Simulation summary

At the transition-state theory on rev-vdW-DF2//r²SCAN+rVV10 (no better than guessing on published processes) level, the initial uptake of tricarbonyl(trimethylenemethane)ruthenium after the inhibitor acetylacetone (enol) (100 Pa; a full layer wherever it stays) on Cu2O(100) with 5.6 bridging OH per nm² (a model of copper's native oxide) versus amorphous SiO2 with 4.1 OH per nm² (precursor at 10 Pa) (remark: this method missed its lab check on sticking probabilities; first steps on ideal surfaces, not a film's selectivity; one patch of a glass that a learned potential made; the reference surface relaxed to a lower form; the slab has a lower form; this approach missed its lab check on selectivity; uptake on oxidised Cu is rough) shows a lg of the uptake rate on surface-oxidised Cu relative to that on SiO2, at 150 °C of -19.0.